At the DFT-r2SCAN level, amorphous TiB2 (without spin, neighbours within 0.45 Å of the summed covalent radii) (remark: a learned potential made the glass) shows a ⟨d(B–B)⟩ of 1.78 Å, an average B-Ti bond length, d_B-Ti of 2.41 Å and a ⟨d(Ti–Ti)⟩ of 3.10 Å.